Computed values

At the r²SCAN level, AgCd2GaSe4 (space group Fmm2) shows an average volume per atom of 27 A^3/atom.

According to MACE-MPA-0 (machine-learned potential), a (110)-oriented surface of Ca-La-Zn compound CaLa4Zn5 (space group No. 123) (10.4 Å film) has a surface energy γ of 0.7 J m⁻².

At the HSE06 level, Ge3Se2O4 (space group P1) shows an enthalpy of formation of -1.2 eV per atom.

At the PET-MAD-S 1.6 (machine-learned potential) level, TiV3C2P2 (space group No. 156) shows an enthalpy of formation of -0.9 eV per atom.

At the PBEsol level, a (100)-oriented surface of La-Pd-Ag compound LaPd5Ag2 (space group No. 139) (6.2 Å film) shows an electron work function of 4.1 eV.

According to HSEsol, a (110)-oriented surface of Sc-Zr compound Sc3Zr (space group No. 123) (11.3 Å film) (remark: doubtful: it includes the strain energy of another functional's geometry) has a surface energy γ of 1.3 J m⁻².

According to PBEsol, the neutral V(Ag) defect in Y-Ag compound Y4Ag (space group No. 87) (25-atom cell, Ag-rich) has a ΔEf of 1.4 eV.

According to PBEsol, the (100) surface of Ru3RhAl4 (space group I4/mmm) (8.4 Å film) has an electron work function of 4.8 eV.

According to BEEF-vdW, the Fe-Co-Ni compound Fe3Co2Ni2 (space group No. 160) has an electronic density of states near the Fermi level (within about 0.4 eV) of 1.172 states/eV per atom, a spin polarisation in the vicinity of the Fermi level of -51.77 % and a highest spin magnetic moment among all atomic sites of 2.478 μB.

According to PET-MAD-S 1.6 (machine-learned potential), the Hf-Pt-Pd compound HfPtPd2 (space group No. 123) has an elastic modulus C44 of 86.63 GPa and a νH of 0.305.

At the HSE06 level, the neutral V(O) defect (next to 1 Hf and 1 Sc) in Ba3ScHf2O9 (barium scandium hafnium oxide) (space group No. 164) (30-atom cell, from the pure elements) (remark: doubtful: it includes the strain energy of another functional's geometry) shows a ΔEf of -1.3 eV.

At the PBEsol level, Pb4SSe3 (space group C2/m) shows a ΘD (elastic) of 211.4 K.